First-principles data

Within harmonic transition-state theory on r2SCAN+rVV10//rev-vdW-DF2, SiH4_ads + Br_ads → SiH3_ads + HBr_ads on the Si termination of hexagonal MoSi2(10-11) (remark: the same calculation in rev-vdW-DF2 missed its lab check on barriers; the surface itself rearranges) is found to have a log10(kf/s⁻¹) at 200 °C, per site at unit coverages of -7.8, a log10(kf/s⁻¹) at 300 °C, per site at unit coverages of -4.4 and a log10(kf/s⁻¹) at 400 °C, per site at unit coverages of -2.0.
Within harmonic transition-state theory on rev-vdW-DF2, splitting of Ru(CO)4* into co-products Ru(CO)3* and CO* on the (0001) face of ruthenium (remark: this method missed its lab check on barriers; a ligand is bound by another atom than usual; it probably has a faster way to split; an earlier saddle may be higher) is found to have a log10(kf/s⁻¹) at 200 °C of 11.0, a log10(kf/s⁻¹) at 300 °C of 11.5, a log10(kf/s⁻¹) at 400 °C of 11.9 and a log10 kb (s⁻¹ per site, unit coverages) at 300 °C of 6.6.
the reaction SiH3N(CH3)2* → SiH2N(CH3)2* + H* on Si-terminated CoSi2(111) precovered with 2.7 Me-amd per nm² (1.49 nm² cell, Me-amd: N,N'-dimethylacetamidinate) was studied in harmonic transition-state theory on rev-vdW-DF2 (remark: this method missed its lab check on clean surfaces' barriers; an adsorbed state may be short-lived; the layer has a lower arrangement that the search missed; may be too fast, as any rise to the separated fragments isn't counted), where its log10(kf/s⁻¹) at 200 °C equals 4.9, its log10(kf/s⁻¹) at 300 °C equals 6.1 and its log10(kf/s⁻¹) at 400 °C equals 6.9.
the reaction Rh(EtCp)(chd)* + O* → Rh(chd)* + cyclo[C(CH2CH3)(O)CHCHCHCH]* on Rh(111) precovered with 7.6 O per nm² (1.57 nm² cell, chd: 1,3-cyclohexadiene) was studied in harmonic transition-state theory on optB88-vdW//rev-vdW-DF2 (remark: the same calculation in rev-vdW-DF2 missed its lab check on clean surfaces' barriers; the layer rearranges into a lower form than its reference; includes a transfer of charge that depends on the cell, and is probably overstated; the layer has a lower arrangement that the search missed; the layer rearranges into a higher form than its reference, and a lower one may exist; the search may have missed a lower arrangement of the layer; the path may rise further; only an estimate, as no saddle converged; may be too fast, as any rise to the separated fragments isn't counted), where its log10(kf/s⁻¹) at 200 °C, per site at unit coverages equals -6.0, its log10(kf/s⁻¹) at 300 °C, per site at unit coverages equals -2.8 and its log10(kf/s⁻¹) at 400 °C, per site at unit coverages equals -0.6.
the loss of one O atom from adsorbed MoO2F2 to the Mo(110) surface, leaving MoOF2* and O*, at a C2H5 precoverage of 3.6 per nm² (surface cell area 1.12 nm²) was studied in harmonic transition-state theory on optB88-vdW//rev-vdW-DF2 (remark: the same calculation in rev-vdW-DF2 missed its lab check on clean surfaces' barriers; the layer rearranges into a higher form than its reference, and a lower one may exist; may be too fast, as any rise to the separated fragments isn't counted), where its log10(kf/s⁻¹) at 200 °C equals 9.9, its log10(kf/s⁻¹) at 300 °C equals 10.4, its log10(kf/s⁻¹) at 400 °C equals 10.8 and its common logarithm of the reaction probability per surface collision from the gas phase at 300 °C, layer blocking not included equals 0.0.
the reaction AlH3Cl* → AlH3* + Cl* on Al-terminated Ni2Al3(10-11) was studied in harmonic transition-state theory on rev-vdW-DF2 (remark: this method missed its lab check on barriers), where its log10(kf/s⁻¹) at 200 °C equals 9.7, its log10(kf/s⁻¹) at 300 °C equals 10.2, its log10(kf/s⁻¹) at 400 °C equals 10.6 and its log10 kb (s⁻¹ per site, unit coverages) at 300 °C equals 8.1.
the reaction Al(CH3)3* + RuF5* → Al(CH3)3F* + RuF4* on the Al/Ru-terminated RuAl(110) surface was studied in harmonic transition-state theory on RPBE//rev-vdW-DF2 (remark: only an estimate, as no saddle converged), where its log10(kf/s⁻¹) at 200 °C, per site at unit coverages equals 0.8, its log10(kf/s⁻¹) at 300 °C, per site at unit coverages equals 2.7 and its log10(kf/s⁻¹) at 400 °C, per site at unit coverages equals 4.0.
Within harmonic transition-state theory on optB88-vdW//rev-vdW-DF2, the reaction C2H2* → 2 CH* on Al-terminated θ-CuAl2(001) precovered with 5.5 N per nm² (1.46 nm² cell) (remark: the same calculation in rev-vdW-DF2 missed its lab check on clean surfaces' barriers; the surface itself rearranges; the layer rearranges into a higher form than its reference, and a lower one may exist; an adsorbed state may be short-lived; the barrier may be too high, as the path starts above the reactants' lowest state) is found to have a log10(kf/s⁻¹) at 200 °C of 2.2, a log10(kf/s⁻¹) at 300 °C of 4.0 and a log10(kf/s⁻¹) at 400 °C of 5.4.
the reaction Ir(MeCp)(chd)* → Ir(chd)* + (MeCp)* on Ir(111) precovered with 7.4 O per nm² (1.61 nm² cell, chd: 1,3-cyclohexadiene) was studied in harmonic transition-state theory on r2SCAN+rVV10//rev-vdW-DF2 (remark: the same calculation in rev-vdW-DF2 missed its lab check on clean surfaces' barriers; an adsorbed state may be short-lived; the path may rise further; only an estimate, as no saddle converged; may be too fast, as any rise to the separated fragments isn't counted), where its log10(kf/s⁻¹) at 200 °C equals 2.1, its log10(kf/s⁻¹) at 300 °C equals 4.0 and its log10(kf/s⁻¹) at 400 °C equals 5.3.
the reaction HfCp2Cl* → HfCpCl* + (Cp)* on Si-terminated HfSi(210) (axes b < c < a) was studied in harmonic transition-state theory on optB88-vdW//rev-vdW-DF2 (remark: the same calculation in rev-vdW-DF2 missed its lab check on barriers), where its log10(kf/s⁻¹) at 200 °C equals 9.5, its log10(kf/s⁻¹) at 300 °C equals 10.1, its log10(kf/s⁻¹) at 400 °C equals 10.5 and its log10 kb (s⁻¹ per site, unit coverages) at 300 °C equals 6.1.
the reaction Ni(iPr-dad)2* → Ni(CH3CH(CH3)NCHCHNC(CH3)CH3)(iPr-dad)* + H* on Ni/Si-terminated NiSi(111) precovered with 3.9 CH3 per nm² (1.54 nm² cell, iPr-dad: 1,4-diisopropyl-1,4-diazabutadiene) was studied in harmonic transition-state theory on r2SCAN+rVV10//rev-vdW-DF2 (remark: the same calculation in rev-vdW-DF2 missed its lab check on clean surfaces' barriers; may be too fast, as any rise to the separated fragments isn't counted), where its log10(kf/s⁻¹) at 200 °C equals 10.9, its log10(kf/s⁻¹) at 300 °C equals 11.0 and its log10(kf/s⁻¹) at 400 °C equals 11.1.
Within harmonic transition-state theory on rev-vdW-DF2, the reaction HfCp2(NH)* + H* → HfCp(NH)* + CpH* on Hf/N-terminated HfN(100) (remark: this method missed its lab check on barriers; an adsorbate's ring lies on the surface, and has nearly left its metal; the saddle is only one stage's, and another may be higher; the barrier may be far too high, as the path may not begin at the reactant's lowest pose; DFT didn't follow the whole path) is found to have a log10(kf/s⁻¹) at 200 °C, per site at unit coverages of -7.7, a log10(kf/s⁻¹) at 300 °C, per site at unit coverages of -4.1 and a log10(kf/s⁻¹) at 400 °C, per site at unit coverages of -1.6.
Within harmonic transition-state theory on r2SCAN+rVV10//rev-vdW-DF2, the surface step SiH3N(CH3)2* → SiH2N(CH3)2* + H* on the Ni termination of δ-Ni2Si(100) (cell axes b < a < c) covered beforehand with 2.9 CH2CHCH2 per nm² (surface cell area 1.05 nm²) (remark: the same calculation in rev-vdW-DF2 missed its lab check on clean surfaces' barriers; the layer rearranges into a higher form than its reference, and a lower one may exist; it may split as it lands; may be too fast, as any rise to the separated fragments isn't counted) is found to have a log10(kf/s⁻¹) at 200 °C of 13.0, a log10(kf/s⁻¹) at 300 °C of 13.1 and a log10(kf/s⁻¹) at 400 °C of 13.1.
Within harmonic transition-state theory on rev-vdW-DF2, the reaction SiH3N(CH3)2* → N(CH3)2* + SiH3* on Si-terminated C54-TiSi2(111) precovered with 4.4 CH3CH(CH3)O per nm² (1.36 nm² cell) (remark: this method missed its lab check on clean surfaces' barriers; the surface itself rearranges; the layer rearranges into a lower form than its reference; an adsorbed state may be short-lived; it may split as it lands; the layer has a lower arrangement that the search missed; counts from the reactant's rearranged layer; the top may be too high, as its layer is in a higher form than the reactant's; the search may have missed a lower arrangement of the layer; may be too fast, as any rise to the separated fragments isn't counted) is found to have a log10(kf/s⁻¹) at 200 °C of -22.3, a log10(kf/s⁻¹) at 300 °C of -16.7 and a log10(kf/s⁻¹) at 400 °C of -12.8.
cyclo[C(CH3)(SiCl)CHCHCHCH]* → (MeCp)* + SiCl* on the Si-terminated ZrSi2(021) surface (axes c < a < b) was studied in harmonic transition-state theory on rev-vdW-DF2 (remark: this method missed its lab check on barriers), where its log10(kf/s⁻¹) at 200 °C equals 10.9, its log10(kf/s⁻¹) at 300 °C equals 11.3, its log10(kf/s⁻¹) at 400 °C equals 11.6 and its log10 kb (s⁻¹ per site, unit coverages) at 300 °C equals 3.4.
the reaction Al(N(CH3)2)3* + Ni(tmeda)Cl2* → Al(N(CH3)2)3Cl* + Ni(tmeda)Cl* on Al-terminated NiAl(100) (tmeda: tetramethylethylenediamine) was studied in harmonic transition-state theory on r2SCAN+rVV10//rev-vdW-DF2 (remark: the same calculation in rev-vdW-DF2 missed its lab check on barriers; a much lower path may exist), where its log10(kf/s⁻¹) at 200 °C, per site at unit coverages equals -12.4, its log10(kf/s⁻¹) at 300 °C, per site at unit coverages equals -7.7, its log10(kf/s⁻¹) at 400 °C, per site at unit coverages equals -4.5 and its log10 kb (s⁻¹ per site, unit coverages) at 300 °C equals -6.1.
Within harmonic transition-state theory on RPBE//rev-vdW-DF2, the surface reaction SiClF3_ads → SiF3_ads + Cl_ads on Ti5Si3(0001), Si/Ti termination (remark: the program warned about an electronic state) is found to have a log10(kf/s⁻¹) at 200 °C of 9.9, a log10(kf/s⁻¹) at 300 °C of 10.5, a log10(kf/s⁻¹) at 400 °C of 10.9, a log10 kb (s⁻¹ per site, unit coverages) at 300 °C of -4.7 and a reactive sticking coefficient at 300 °C (log10) of -0.3.
the reaction Co(iPr-amd)2* → Co(CH3CH(CH3)NC(CH3)NC(CH3)CH3)(iPr-amd)* + H* on Co/Si-terminated CoSi(100) precovered with 0.6 iPr-amd per nm² (1.56 nm² cell, iPr-amd: N,N'-diisopropylacetamidinate) was studied in harmonic transition-state theory on r2SCAN+rVV10//rev-vdW-DF2 (remark: the same calculation in rev-vdW-DF2 missed its lab check on clean surfaces' barriers; the energy of spin polarization is rev-vdW-DF2's; an adsorbed state may be short-lived; DFT didn't follow the whole path; the slab's lower magnetic state isn't used; may be too fast, as any rise to the separated fragments isn't counted; may be off by tenths of an eV, from the treatment of spin; may be bound too weakly, as this method favours another spin), where its log10(kf/s⁻¹) at 200 °C equals -2.4, its log10(kf/s⁻¹) at 300 °C equals 0.2 and its log10(kf/s⁻¹) at 400 °C equals 2.1.
the reaction Ta((CH3)3CN)(N(CH3)2)2(NH2)* → Ta((CH3)3CN)(N(CH3)2)(NH2)* + N(CH3)2* on N-terminated ε-TaN(10-11) was studied in harmonic transition-state theory on RPBE//rev-vdW-DF2, where its log10(kf/s⁻¹) at 200 °C equals 11.4, its log10(kf/s⁻¹) at 300 °C equals 11.9, its log10(kf/s⁻¹) at 400 °C equals 12.2 and its log10 kb (s⁻¹ per site, unit coverages) at 300 °C equals 0.0.
the step Zr(CH3)F3* + H* -> ZrF3* + CH4* over Al-terminated D0₂₃ ZrAl3(110) was studied in harmonic transition-state theory on rev-vdW-DF2 (remark: this method missed its lab check on barriers; the saddle is only one stage's, and another may be higher; DFT didn't follow the whole path), where its log10(kf/s⁻¹) at 200 °C, per site at unit coverages equals 3.8, its log10(kf/s⁻¹) at 300 °C, per site at unit coverages equals 5.5, its log10(kf/s⁻¹) at 400 °C, per site at unit coverages equals 6.8 and its log10 kb (s⁻¹ per site, unit coverages) at 300 °C equals 7.1.
the reaction Al(CH3)* → Al* + CH3* on Al-terminated γ-TiAl(110) precovered with 15.3 Al per nm² (1.37 nm² cell) was studied in harmonic transition-state theory on r2SCAN+rVV10//rev-vdW-DF2 (remark: the same calculation in rev-vdW-DF2 missed its lab check on clean surfaces' barriers; the slab's lower magnetic state isn't used), where its log10(kf/s⁻¹) at 200 °C equals 5.4, its log10(kf/s⁻¹) at 300 °C equals 6.6, its log10(kf/s⁻¹) at 400 °C equals 7.5 and its log10 kb (s⁻¹ per site, unit coverages) at 300 °C equals 6.3.
Within harmonic transition-state theory on RPBE//rev-vdW-DF2, the reaction C2* → 2 C* on Al/Co-terminated CoAl(110) precovered with 14.3 Al per nm² (surface cell area 0.91 nm²) (remark: an adsorbed state may be short-lived; the barrier may be too high, as the path starts above the reactants' lowest state; the surface itself rearranges) is found to have a log10(kf/s⁻¹) at 200 °C of 1.8, a log10(kf/s⁻¹) at 300 °C of 3.7 and a log10(kf/s⁻¹) at 400 °C of 5.1.